Simulation summary

[DFT (r2SCAN)] MnTi15C8 (R3m, #160) (remark: the magnetic order is undecided): site magnetic moment (max.) = 2.87 μB, μ_0M_s = 0.00 T, magnitude of the spin polarisation of the Fermi-level density of states = 0.00 %, energy change from FM to the most stable non-FM ordering = -1.9 meV per magnetic atom
[DFT (r2SCAN)] Rh3Sc3SiS2 (P-62m, #189): net spin moment = 0.00 μ_B/atom
[r2SCAN+rVV10] BPTeSe3 (P1, #1): net spin moment = 0.00 μ_B/atom
[DFT (r2SCAN)] KTmAgO2 (Pc): formation energy = -2.44 eV atom⁻¹
[r2SCAN+rVV10] ScHf(CN2)2N (C2/m): mean atomic volume = 13.1 Å^3/atom
[DFT (r2SCAN)] B2 rubidium bromide, treated as non-magnetic: crystallographic density D_x = 3.90 g cm⁻³, cohesive energy = 3.01 eV atom⁻¹; vs measured: RbBr (Fm-3m): density 3.36 g/cm³, cohesive energy 139.3 kcal/mol, or 3.02 eV per atom
[DFT (r2SCAN)] Ti3Zn2O8 (P3, #143), (11-24) slab: specific surface energy = 0.84 J/m2
[DFT (r2SCAN)] Os4ULu (F-43m, #216): mean atomic volume = 17.6 Å^3/atom
[r2SCAN+rVV10] HfGe4Bi5 (Pmm2, #25): net spin moment = 0.00 μ_B/atom
[DFT (r2SCAN)] Th2Fe9Si (P3m1): site magnetic moment (max.) = 2.71 μB, μ_0M_s = 0.00 T, magnitude of the spin polarisation of the Fermi-level density of states = 0.00 %, energy change from FM to the most stable non-FM ordering = -10 meV per magnetic atom
[DFT (r2SCAN)] Mg5B4 (P-3m1, #164): mean atomic volume = 13.7 Å^3/atom
[DFT (r2SCAN)] PdMn2Si (Fm-3m, #225), (2 1 1) slab (remark: perhaps lowered by a distortion): specific surface energy = 1.35 J/m2
[r2SCAN+rVV10] MgTiTe (P4/nmm) (remark: the magnetic order is undecided): site magnetic moment (max.) = 0.35 μB, μ_0M_s = 0.00 T, magnitude of the spin polarisation of the Fermi-level density of states = 0.00 %, energy change from FM to the most stable non-FM ordering = -2 meV per magnetic atom
[AFQMC on cohesion (against r2SCAN)] ZnGa2GeAs4 (I-42m): ΔE_coh (AFQMC − DFT) = 0.06 eV atom⁻¹
[r2SCAN+rVV10] MgSb2S4 (C2/m), (101) surface: specific surface energy = 0.28 J/m2
[r2SCAN+DMFT at 600 K with a fixed double counting] Fe6Hf3H8 (I41/a, #88), double counting: fixed, bands: r2scan, kelvin: 600: DMFT magnetic-ion character of the band-edge states (lesser of the two edge values, 0 if there is no gap or a broad band defines it) = 0.00 %